GaAlAsBi (space group I2_12_12_1, No. 24), +2% biaxial strain in the (001) plane / r²SCAN / volume: 27.6 Å³ per atom
Ba2TiSnO6 (space group P4/mmm), +3% biaxial strain in the (001) plane / PBEsol / volume: 13.9 Å³ per atom